First-principles data

formula	symmetry	system	theory	remark	result
YCuOS	P4/nmm, no. 129	at 5 GPa	r²SCAN	-	cell volume per atom 14.5 Å³ per atom
PtNiGeSi	Pmm2	at 5 GPa	LDA	-	cell volume per atom 13.0 Å³ per atom
TaRhNi₄	F-43m, no. 216	+1.5% biaxial strain in the (001) plane, other dimensions held	BLYP	-	DOS near EF (about ±0.2 eV) 1.275 states/eV per atom; strain energy per atom 7.860 meV/atom; mean biaxial stress (tension positive) 6.326 GPa
Ca₃MgO₄	Cmmm, no. 65	-1.6% uniaxial strain along [001]	r²SCAN	without LO-TO splitting	highest Γ-point phonon frequency 542 cm^-1
MoAgPt	I4mm	on the lattice of MoRhPt	rSCAN	-	DOS near EF (about ±0.2 eV) 0.504 states/eV per atom; average Fermi velocity 5.728 10⁵ m/s
tetragonal AgGaS₂	-	+0.75% uniaxial strain along [001]	r²SCAN	-	strain energy per atom 0.124 meV/atom; uniaxial normal stress (compression negative) 0.246 GPa
MnNi₃Ga₂	P-3m1, no. 164	+0.75% biaxial strain in the (0001) plane	r2SCAN+rVV10	-	cell volume per atom 12.0 Å³ per atom
Zn₃BN₃	P4/mmm, no. 123	-	rSCAN	-	DOS near EF (about ±0.2 eV) 0.043 states/eV per atom
NiGaSn	F-43m, no. 216	-	rSCAN	-	DOS near EF (about ±0.2 eV) 0.318 states/eV per atom; average Fermi velocity 10.32 10⁵ m/s
AuGaSSe	P63mc	-	rVV10	-	ΔEf -0.13 eV per atom
FeMn3B2	Fmm2	-	PET-OMat-S (machine-learned potential)	-	lowest q = 0 optical phonon frequency ν_opt (minus sign if imaginary) 199.5 cm^-1
Ni₃Sn	I4/mmm, no. 139	-	HSE	without LO-TO splitting	highest Γ-point phonon frequency 261 cm^-1